Simulation summary

When monoclinic BiSrO2Cl(010) (P21/m) (8.4 Å film) is calculated with r2SCAN, the surface energy per unit area is 0.53 J/m^2.
When orthorhombic BiMnO4(010) (Cmmm) (6.7 Å film) is calculated with r2SCAN+rVV10 (remark: doubtful: it includes the strain energy of another functional's geometry), the surface energy per unit area is 1.01 J/m^2.
We ran r2SCAN on rhombohedral PtCo2Ir(11-20) (R-3m) (7.9 Å film) and found that its surface energy per unit area is 2.28 J/m^2.
We ran HSE06 on trigonal GaTl2LiF6(11-20) (P-3m1) (8.8 Å film) and found that its surface energy per unit area is 0.07 J/m^2.
We ran PBEsol on rhombohedral AgRu2Y4(0001) (R-3m) (7.7 Å film) and found that its surface energy per unit area is 1.05 J/m^2.
When orthorhombic CuIr2Sc3(100) (Cmmm) (6.8 Å film) is calculated with PET-OMat-S (machine-learned potential), the surface energy per unit area is 1.39 J/m^2.
We ran BEEF-vdW on rhombohedral Sn6Cu5Co(11-20) (R-3) (3.5 Å film) (remark: doubtful: it includes the strain energy of another functional's geometry) and found that its surface energy per unit area is 0.72 J/m^2.
When tetragonal Ni2MnSc3(110) (P4/mmm) (6.6 Å film) is calculated with r2SCAN, the surface energy per unit area is 1.40 J/m^2.